Computed values

* anatase TiO2 co-doped with 1 Pb on Ti and 2 F on O sites per 8 formula units, minimum-energy configuration among those examined, no residual stress, sp. gr. P-42m, anatase parent-cell axes (a ≤ b): r2SCAN+rVV10 (remark: this method missed its lab check) frequency of the a-polarised soft phonon 47 cm-1, soft-mode wavenumber along b 47 cm-1, frequency of the c-polarised soft phonon 105 cm-1, relative weight of the soft mode in the phonon part of the permittivity (E ∥ a) 0.11, Δε_soft/ε_ion along b 0.11, fraction of the c-axis ionic permittivity due to the soft mode 0.13